Computed values

compound, space group, system, theory, remark, E_surf [J m-2]
AlMo, Fd-3m, "(110) facet, 8.7 Å slab", SevenNet-l3i5 (machine-learned potential), -, 1.9
BaZrNb2O8, P-3m1, "(11-20) surface, 8.8 Å film", MACE-MPA-0 (machine-learned potential), -, 1.6
BiPTi2, P63/mmc, "(11-20) facet, 5.4 Å slab", DFT-PBEsol, -, 1.6
Ti2Ga, Cmcm, "(001) surface, 4.5 Å film", DFT (LDA), doubtful: it includes the strain energy of another functional's geometry, 2.1
CNaNpO5, Pmn21, "(100) facet, 4.9 Å slab", PET-OMat-S (machine-learned potential), -, 0.7
V4N3, I4/mmm, "(100) surface, 8.1 Å film", PET-OMAD-S (machine-learned potential), -, 1.3
Ru3Si2V, P4/mmm, "(110) facet, 4.1 Å slab", MACE-MPA-0 (machine-learned potential), -, 1.9
In2MgSe4, I-42m, "(101) facet, 10.3 Å slab", DFT-PBEsol, -, 0.5
CuGa4Y5, P4/mmm, "(110) facet, 4.9 Å slab", DFT (r2SCAN), -, 1.1
CuGaLaNi, R3m, "(11-20) facet, 10.5 Å slab", MS-B86bl, doubtful: it includes the strain energy of another functional's geometry, 1.2
Cu3Pd3Pt, R-3, "(10-11) facet, 11.0 Å slab", DFT-PBEsol, -, 2.0
Si2TiZr2, P4/mbm, "(100) facet, 10.2 Å slab", DFT-PBEsol, -, 2.6
CaFSe2Y, P4/nmm, "(100) facet, 7.9 Å slab", BEEF-vdW, doubtful: it includes the strain energy of another functional's geometry, 0.7
RhCu4Zn5, P4/mmm, "(110) surface, 6.3 Å film", DFT-PBEsol, "doubtful: the cells may differ in a second way, such as a distortion that only some of them made, so their differences needn't come from the stated change", 1.5
fluorite O2Pa, -, "(110) facet, 3.8 Å slab", HISS, doubtful: it includes the strain energy of another functional's geometry, 1.1
Ag2Pt3, R-3m, "(0001) facet, 11.7 Å slab", DFT (r2SCAN), -, 1.2
Hf3Se, I-4, "(100) surface, 10.8 Å film", DFT (r2SCAN), doubtful: it includes the strain energy of another functional's geometry, 1.9
Ag4Ca5Zn, P4/mmm, "(110) facet, 10.3 Å slab", SOGGA, doubtful: it includes the strain energy of another functional's geometry, 0.7
Mn3Ir, Pm-3m, "(111) surface, 6.2 Å film", DFT-PBEsol, doubtful, 2.7
AsSbSnZn, Cc, "(010) facet, 4.3 Å slab", HISS+SOC, doubtful: it includes the strain energy of another functional's geometry, 0.5
CoNi2B, Cmcm, "(110) surface, 12.9 Å film", DFT (r2SCAN), doubtful: it includes the strain energy of another functional's geometry, 2.6
Ge2NiPd2V, P21/m, "(100) facet, 18.6 Å slab", hybrid DFT (HSE06), doubtful: it includes the strain energy of another functional's geometry, 0.9
Au5Cu6Mn, Immm, "(001) facet, 11.8 Å slab", SevenNet-0 (machine-learned potential), -, 0.9
F4NbOTl, C2, "(100) facet, 13.9 Å slab", HISS, doubtful: it includes the strain energy of another functional's geometry, 0.1
In2SSc2, R-3m, "(11-20) facet, 5.2 Å slab", DFT (LDA), doubtful: it includes the strain energy of another functional's geometry, 1.1
Ni5Cu4, I4/mmm, "(001) surface, 5.2 Å film", MEAM (force field), -, 1.6
Br4I2K2Te, C2/m, "(001) facet, 12.9 Å slab", hybrid DFT (HSE06), -, 0.0
AlPb2Zr5, I4/mcm, "(101) facet, 4.9 Å slab", MACE-MPA-0 (machine-learned potential), -, 1.3
AsGa2InN2, Imm2, "(010) facet, 7.3 Å slab", r2SCAN+rVV10, -, 1.0
BaGa2Pt2, P4/nmm, "(100) facet, 4.4 Å slab", DFT (r2SCAN), -, 0.8
IO4Tl, I41/a, "(100) facet, 8.8 Å slab", hybrid DFT (HSE06), -, 0.2
PTeY2, P63/mmc, "(11-20) facet, 8.1 Å slab", r2SCAN+SOC, doubtful: it includes the strain energy of another functional's geometry, 1.2